With r2SCAN+SOC, we obtain for AuBa2CaSr (P4/mmm, #123) a mean density of states in a window of roughly ±0.2 eV centred on EF of 0.816 states/eV per atom.

Calculations on ordered SrZn2Al0.5Ga0.5Ge (Amm2, #38) with HSE06 yield a heat of formation of -0.38 eV per atom.